rutile TiO2 in P42/mnm, No. 136, manganese atom occupying a titanium lattice site, charge 0, spin 3/2, about D2h symmetry by PBEsol on HSE06 geometries => N↑ − N↓ summed over all Mn atoms 2.65 electrons, N↑ − N↓ summed over all O atoms 0.25 electrons, N↑ − N↓ summed over all Ti atoms 0.10 electrons